DFT results

1. In2GaAlP4 [P-4m2, No. 115], +1% equibiaxial strain in (001): GW (G₀W₀@PBE) computed minimum direct energy gap 1.918 eV
2. KLaHf2O6 [Fm-3m, No. 225]: HSE06@PBE computed minimum direct energy gap 4.931 eV
3. Ga2AlAs2Sb [P3m1], +1.5% uniaxial strain along [11-20]: PBE0+D3(BJ)-ATM computed minimum direct energy gap 1.171 eV
4. ScAlP2 [P3m1, No. 156], under 4 GPa pressure: HSE computed minimum direct energy gap 2.655 eV
5. BaAl2SnO6 [R32], at 7.5 GPa: LAK computed minimum direct energy gap 0.915 eV
6. cubic perovskite CaHfO3 [Pm-3m, No. 221]: vdW-DF computed minimum direct energy gap 4.064 eV
7. PtS2, sheet: HSE06@PBE computed minimum direct energy gap 2.861 eV
8. Mg5Cd3S8 [P-4]: HSE06@PBE computed minimum direct energy gap 3.479 eV